| Compound | Symmetry | Case | Theory | Result |
|---|---|---|---|---|
| La3Mg3HfTaO12 | Fddd, orthorhombic | - | hybrid DFT (HSE06) | calculated band gap 5.9 eV |
| Sc6Ta3C6S2Br | P-3m1 | - | DFT (PBEsol) | magnetic moment 0.0 μB per atom |
| erbium oxide fluoride (ErOF) | Pnma, orthorhombic | (301) slab | DFT (r2SCAN) | surface energy per unit area 1.1 J/m^2 |
| LaHgSb | Cmcm, orthorhombic | - | r2SCAN+D4 | mass density 8.20 g/cm³; density of states at the Fermi energy 0.22 per eV per atom |